Simulation summary

(100) surface of δ-ZnCl2, ligand transfer Cl* + Sn(acac)2 → acac* + SnCl(acac), which hands acac to a top Zn atom (originally bonded to 4 Cl), 1.82 nm² cell; r2SCAN+rVV10 (remark: the product has a lower form); length of the new O-Zn bond in the product 1.98 Å